According to r2SCAN+D3(BJ), TaMo3Se7Te (P3m1) has a lattice constant a of 3.369 Å and a lattice constant c of 26.13 Å.

At the MACE-MPA-0 (machine-learned potential) level, Sn_i[0] in La8Sn5P (I-4) (28-atom supercell, referenced to the pure elements) shows a defect formation energy of 0.6 eV.

At the DFT (r2SCAN) level, Mn2FeWO6 (R3) (remark: doubtful: the run may have ended in a false, metastable or unconverged electronic or spin state) shows a density of states within about 0.4 eV of the Fermi level of 0.322 states/eV per atom and a spin polarisation near the Fermi level of -98.52 %.

At the DFT (r2SCAN) level, V_K[0] (site 2 of 2) in K2NaInBr4 (P2/m) (cell size N_atoms = 32) shows a net spin moment of the cell of 1 μB and a largest spin moment on one atom of 0.095 μB.

According to DFT (PBEsol), Hf_Nb (site 1 of 2) in NbRh (P2/m) (sublattice concentration 1/12) has a density of states within about 0.4 eV of the Fermi level of 0.874 states/eV per atom.

At the DFT (r2SCAN) level, the (100) BaCaSb surface (P4/nmm) (t_film = 12.3 Å) shows a density of states within about 0.2 eV of the Fermi level of 0.984 states/eV per atom.

At the MACE-MPA-0 (machine-learned potential) level, dizirconium carbide (Zr2C) (P-3m1) shows a bulk modulus of 113 GPa.

At the SevenNet-l3i5 (machine-learned potential) level, Mg6IrPd2 (P-3m1) shows an energy of formation of -0.4 eV/atom.

At the MS0 level, the (010) PtPd4Bi surface (C2/m) (t_film = 8.5 Å) shows a density of states within about 0.2 eV of the Fermi level of 0.995 states/eV per atom.

According to MACE-MPA-0 (machine-learned potential), GaAlNP (Pmc21) has a shear modulus (Hill average) of 43.84 GPa, a Young's modulus (Hill average) of 113.8 GPa, a Poisson's ratio (Hill average) of 0.297, a Vickers hardness (empirical estimate) of 6.620 GPa, a longitudinal speed of sound in a polycrystal of 6.319 km/s and a transverse speed of sound in a polycrystal of 3.393 km/s.

According to hybrid DFT (HSE06), Pb5S3Se2 (I4/mmm) has a calculated band gap of 0.8 eV.

According to DFT (r2SCAN), SrCa2Al (P4/mmm) has an energy of formation of -0.1 eV/atom.